First-principles data

Crystal & Case & Method & Remark & (3+/2+) thermodynamic transition level above the valence band edge [eV] & (2+/+) thermodynamic transition level above the valence band edge [eV] & (+/0) thermodynamic transition level above the valence band edge [eV] & (0/−) thermodynamic transition level above the valence band edge [eV] \\
\hline
Rh_i in amorphous Al$_{2}$SiO$_{5}$ & mean of per-cell minimum-energy sites & DFT-r2SCAN & not checked against measurements; a learned potential made the glass & 0.16 & 1.21 & 2.48 & 2.89 \\